DFT results

With r2SCAN meta-GGA, we obtain for an O vacancy (charge +1; the missing O was bonded to 2 In and 2 Ga; nearest metals Ga at 1.8 Å, Ga at 1.9 Å, In at 2.6 Å, In at 2.9 Å and Ga at 3.4 Å) in amorphous In-Ga oxide (In:Ga = 2:1) (remark: not checked against measurements; a learned potential made the glass; this form is never the stable one in HSE06) a standard deviation of the whole ESR pattern from In, Ga and H hyperfine splittings of 66.2 mT, a standard deviation of the whole ESR pattern from In, Ga and H hyperfine splittings (without the nucleus that adds most) of 15.9 mT and a participation ratio of the spin (as a share of a cell of about 180 atoms) of 0.041.
Calculations on an interstitial Sr in fluorinated silica glass (SiOF) containing 7% F (q = +1 e, Fermi level in mid-gap, arithmetic mean over the global-minimum sites of the cells) with HSE06 on r2SCAN geometries (remark: not checked against measurements; the glass is a bond-switching model) yield a solution energy (against a free Sr atom) of -2.55 eV.